Simulation summary

formula  case  theory  remark  piezoelectric coefficient d33 [pm/V]  piezoelectric coefficient d31 [pm/V]  piezoelectric coefficient d32 [pm/V]  piezoelectric coefficient d15 [pm/V]  piezoelectric coefficient d24 [pm/V]  effective piezoelectric coefficient d33,f of a clamped film along c [pm/V]
HfO2 in the polar orthorhombic Pca2_1 structure with Ce replacing 12.5% of the cations, the dopants filling adjacent (001) cation planes of the polar phase in turn  zero external stress, Hf28Ce4O64 periodic cell, one domain, index 1 for the long axis and 3 for the polar axis, pointing along P relative to fluorite  r2SCAN  not checked against measurements  -1.8  -3.7  -2.0  -2.7  6.5  -3.51